First-principles data

[BEEF-vdW] orthorhombic InAlBi2 [Pmmn]: density of states within about 0.2 eV of the Fermi level = 0.451 states/eV per atom
[r²SCAN] tetragonal CuAgMnSnSe4 [I-4], constrained to the CuAgHgSnSe4 lattice: density of states within about 0.2 eV of the Fermi level = 0.044 states/eV per atom, spin polarisation near the Fermi level = 78.65 %, largest spin moment on one atom = 4.480 μB
[optB88-vdW] hexagonal ScZrSnN [P6_3mc]: density of states within about 0.2 eV of the Fermi level = 0.407 states/eV per atom
[LDA] ScSb [P63/mmc]: density of states within about 0.2 eV of the Fermi level = 0.130 states/eV per atom
[LDA] orthorhombic Nb3Mo5 [Amm2]: density of states within about 0.2 eV of the Fermi level = 0.572 states/eV per atom
[HSE] Au2SiSb [R-3m]: density of states within about 0.2 eV of the Fermi level = 0.340 states/eV per atom, mean Fermi velocity = 12.21 10⁵ m/s
[r²SCAN] orthorhombic Ti2BN [Cmcm]: density of states within about 0.2 eV of the Fermi level = 0.353 states/eV per atom
[r2SCAN+rVV10] orthorhombic Hf2IrSi2 [Immm]: density of states within about 0.2 eV of the Fermi level = 0.499 states/eV per atom
[r2SCAN+SOC] tetragonal HfZrMoRh [P4mm], external pressure of 9 GPa: density of states within about 0.2 eV of the Fermi level = 0.765 states/eV per atom, mean Fermi velocity = 3.468 10⁵ m/s
[r2SCAN+D3(BJ)] rhombohedral In4SSe3Te2 [R3m]: density of states within about 0.2 eV of the Fermi level = 0.158 states/eV per atom
[HISS] tetragonal PtRuCuAl [P4_2/mmc], constrained to the PtAgCuAl lattice: density of states within about 0.2 eV of the Fermi level = 0.670 states/eV per atom
[HSE] RbNaGa2Si2 [P4mm], on the lattice of RbNaAl2Si2 (remark: doubtful): density of states within about 0.2 eV of the Fermi level = 0.075 states/eV per atom
[HSE] cubic Cu3Ge [Pm-3m]: density of states within about 0.2 eV of the Fermi level = 0.246 states/eV per atom, mean Fermi velocity = 12.58 10⁵ m/s
[r²SCAN] CuInSi2O6 [R32]: density of states within about 0.2 eV of the Fermi level = 0.369 states/eV per atom
[r2SCAN+D3(BJ)-ATM] tetragonal La2Pd2PBiO2 [P4mm], external pressure of 2.5 GPa: density of states within about 0.2 eV of the Fermi level = 0.438 states/eV per atom
[r²SCAN] tetragonal Ta2CrIr [P4/mmm]: density of states within about 0.2 eV of the Fermi level = 0.656 states/eV per atom, mean Fermi velocity = 3.944 10⁵ m/s
[WC] tetragonal Zn2ScPd3 [P4/mmm]: density of states within about 0.2 eV of the Fermi level = 0.309 states/eV per atom
[SCAN+rVV10] cubic Mn6InGaC2 [Fm-3m]: density of states within about 0.2 eV of the Fermi level = 0.440 states/eV per atom, spin polarisation near the Fermi level = -48.32 %, largest spin moment on one atom = 3.368 μB
[PBEsol+D3] Ca2ZnGa [Fm-3m]: density of states within about 0.2 eV of the Fermi level = 0.552 states/eV per atom, mean Fermi velocity = 6.755 10⁵ m/s
[r2SCAN+SOC] Ru2CoAl4 [R-3m]: density of states within about 0.2 eV of the Fermi level = 0.489 states/eV per atom
[HSE] cubic VPt2Al [Fm-3m]: density of states within about 0.2 eV of the Fermi level = 0.396 states/eV per atom, spin polarisation near the Fermi level = 14.86 %, largest spin moment on one atom = 2.009 μB
[GGA-PBEsol] Cu2Sb-type MnAlGe [P4/nmm], external pressure of 15 GPa: density of states within about 0.2 eV of the Fermi level = 0.523 states/eV per atom, spin polarisation near the Fermi level = -54.82 %, largest spin moment on one atom = 1.698 μB [experiment: MnAlGe (Cu2Sb type, P4/nmm) at ambient pressure: ordered moment = 1.7 μB (for Mn, M(I) site)]
[rVV10] monoclinic Pt2S2SeTe [Pm], under +2.25% shear between [010] and [100]: density of states within about 0.2 eV of the Fermi level = 0.244 states/eV per atom, energy relative to the unstrained cell = 1.037 meV/atom, shear stress = 0.691 GPa
[LDA] L12 TaAl3: density of states within about 0.2 eV of the Fermi level = 0.526 states/eV per atom, mean Fermi velocity = 5.806 10⁵ m/s
[GGA-PBEsol] Ni2Ge [Pmmn]: density of states within about 0.2 eV of the Fermi level = 0.444 states/eV per atom, Drude plasma energy (mean over directions) = 4.125 eV, resistivity times mean free path, ρλ (mean over directions) = 13.44 10⁻¹⁶ Ω m²
[rMS-RPBEl] Mg2Zr2Cd [I4/mmm]: density of states within about 0.2 eV of the Fermi level = 0.888 states/eV per atom
[HSE] cubic NiGe2 [Fm-3m]: density of states within about 0.2 eV of the Fermi level = 0.286 states/eV per atom, mean Fermi velocity = 9.902 10⁵ m/s
[HSE] trigonal LaPt2AgSi2 [P-3m1]: density of states within about 0.2 eV of the Fermi level = 0.424 states/eV per atom
[LDA] orthorhombic BaAsF [Cmcm], -2% equibiaxial strain in (001) (remark: doubtful): density of states within about 0.2 eV of the Fermi level = 0.167 states/eV per atom
[optB88-vdW] gamma-TiAl [P4/mmm], -2% [001] uniaxial strain: density of states within about 0.2 eV of the Fermi level = 0.913 states/eV per atom, mean Fermi velocity = 3.621 10⁵ m/s, energy relative to the unstrained cell = 2.194 meV/atom, uniaxial stress, positive in tension = -2.011 GPa
[HSE12s+SOC] rhombohedral CaLaNb2O6 [R32]: density of states within about 0.2 eV of the Fermi level = 0.422 states/eV per atom
[GGA-PBEsol] cubic ScNi4Ga [F-43m]: density of states within about 0.2 eV of the Fermi level = 0.724 states/eV per atom, shear modulus (Hill average) = 64.55 GPa, Young's modulus (Hill average) = 172.3 GPa, elastic constant C11 = 237.5 GPa, elastic constant C12 = 141.1 GPa, elastic constant C44 = 78.46 GPa